Simulation summary

crystal  space group  system  functional  remark  result
gaseous LaH(vinyl)2  -  name: hydridodivinyllanthanum  ωB97M-V//ωB97X-D3(BJ)  not checked against measurements  VIE 8.50 eV; first adiabatic ionization energy (cation relaxes to a rearranged structure) 5.05 eV; vertical electron affinity (VEA) 0.32 eV; adiabatic electron affinity EA_ad 0.43 eV; vertical electron detachment energy of the anion 0.53 eV
clean cubic TaN(100) in a distorted geometry  -  Cl atom (bonded to Si, and to Ta of the surface) of intact adsorbed SiMe3Cl, θ = 0.65 nm⁻²  r²SCAN ΔSCF on r²SCAN+rVV10 geometries  its lab check passed, but had no case like this; the thin slab distorts; the surface is metastable, as it has a lower form; the slab is probably too thin, so it may be 0.4 eV off; at best metastable, as a reacted form is lower; the hole is probably overscreened in this small cell  Fermi-referenced Cl 2p3/2 XPS binding energy calibrated to a single measured peak 201.36 eV
a-In–Ga–Zn–O with cation ratio In:Ga:Zn = 4:2:3  -  O atom (bonded to 3 In at 2.09 to 2.15 Å) (the higher in coupling of 2 such), undefected host, quenched structure no. 3  LAK on r²SCAN geometries  such values missed their lab check; a learned potential made the glass  ¹⁷O quadrupole coupling C_Q (eQV_zz/h) 5.02 MHz
α-cristobalite SiO2(101) with 4.9 single silanols per nm²  -  band of the O-H stretch of weakly hydrogen-bonded OH bonded to Si (the higher in wavenumber of 2 such; one mode per cell) at the reacting site before the step Hf-O-H* + HfCl4 → Hf-O-HfCl3* + HCl (earlier: HfCl4 binds at O-H and loses Cl as HCl, then H2O replaces the grafted group's Cl with OH, releasing HCl (three times)), 1.6 nm² cell  r²SCAN+rVV10  not checked against measurements  per-cell infrared absorption intensity for light polarized normal to the surface 15 km/mol
a 4-atom Co cluster on Al(111)  -  lowest form found, unreacted with the surface  r²SCAN+rVV10  this method missed its lab check; a larger cell may hold a lower, longer shape; rests on an intact structure that is metastable against reacting with the surface; the reference is hcp Co, though this method puts fcc lower  ΔE per atom relative to bulk metal 1.05 eV
vanadium disilicide  #180  free-standing 0.79 nm diameter [2-1-10] nanowire, 18-atom V6Si12 repeat unit  r2SCAN meta-GGA  partly reconstructed from the ideal cut; magnetic here, unlike the bulk, perhaps spuriously; functionals differ widely on its moments  Fermi-level DOS per atom 0.388 states/(eV atom)
wurtzite zinc(II) oxide  #186  N_{O}-V_{Zn} pair, charge +1, spin 1, about C1 symmetry, nucleus: O with 1 N at 1.24 Å, part of the defect, 1.24 Å from the atom with the most spin  r²SCAN on HSE06 geometries  in a test radical the isotropic part was over 25% off the all-electron value  ¹⁷O isotropic hyperfine coupling constant -53.5 MHz; anisotropic ¹⁷O hyperfine coupling constant b (A∥ = a + 2b) 38.6 MHz
low-density a-InGaZnO4 (ρ = 4.75 g/cm³)  -  In atom (bonded to 6 O; 2.80 Å from the defect) at interstitial H (charge -1; as a hydroxyl; nearest metals In at 2.5 Å, Zn at 2.5 Å, In at 2.8 Å, Ga at 2.9 Å and In at 3.0 Å)  r2SCAN meta-GGA  such values missed their lab check, which had only other elements; a learned potential made the glass; metals trap two of the electrons, and in HSE06 such forms are almost never as stable as charge +1  ¹¹⁵In nuclear quadrupole coupling constant (C_Q) -112 MHz; EFG asymmetry parameter η 0.82